First-principles data

With r2SCAN+rVV10, we obtain for the reaction O-H* + BEt3 → O-BEt2* + C2H6 (first ligand exchange) on α-cristobalite SiO2(101) with 4.9 single silanols per nm² (1.63 nm² cell) a highest occupied level of the slab (before the step, relative to vacuum) of -8.31 eV, a lowest unoccupied level of the slab (before the step, relative to vacuum) of -1.59 eV and a change in the cell's outward dipole (at the transition state, from the surface before the step) of 0.21 e Å.

Calculations on the etch step *Al + *OH + HF(g) + NH3(g) → *Al-F + H2O(g) + NH3(g) (HF turning OH into H2O, with NH3 as the proton's relay) on hydroxylated α-Al₂O₃(11̄02) with surface densities of 4.1 nm⁻² terminal OH and 4.1 nm⁻² bridging OH (1.22 nm² surface cell) with r2SCAN+rVV10 yield a highest occupied level of the slab (before the step, relative to vacuum) of -6.53 eV, a lowest unoccupied level of the slab (before the step, relative to vacuum) of -1.34 eV, a highest occupied level of the slab (after the step, with any gaseous product gone, relative to vacuum) of -6.79 eV and a lowest unoccupied level of the slab (after the step, with any gaseous product gone, relative to vacuum) of -1.76 eV.

Calculations on the etch step (*Si)Si(OH)3 + H2O(g) + H2O(g) → *SiH + H2O(g) + Si(OH)4(g) (H2O breaking the last Si-Si back bond, with a second H2O as the proton's relay; once the site has reacted with 2 H2O) on H/Si(110) at a coverage of one H on every top-layer Si atom (1.25 nm² surface cell) with r2SCAN+rVV10 (remark: its k-points omit Γ, so the gap may be too wide; may include the relief of strain in an etched pit) yield a highest occupied level of the slab (after the step, with any gaseous product gone, relative to vacuum) of -5.35 eV and a lowest unoccupied level of the slab (after the step, with any gaseous product gone, relative to vacuum) of -3.23 eV.